| formula | space group | system | theory | relative contribution of four-phonon processes to the scattering of heat-carrying modes at 300 K, from the Boltzmann transport equation with HSE06 [%] | phonon mean-free-path at a normalised accumulated thermal conductivity of 0.5 at 300 K (Peierls–Boltzmann equation, HSE06) [nm] |
|---|---|---|---|---|---|
| AlCrO3 | R-3 | temperature: 300 | HSE06 | 2.1 | 74.4 |